| Compound | Space group | Case | Theory | Result |
|---|---|---|---|---|
| Pd5CuCd4 | P4/mmm | - | PET-OMat-S (machine-learned potential) | bulk modulus 116 GPa |
| B8 beryllium telluride | - | pressure: 5 GPa | r²SCAN | V/N 18.2 A^3/atom |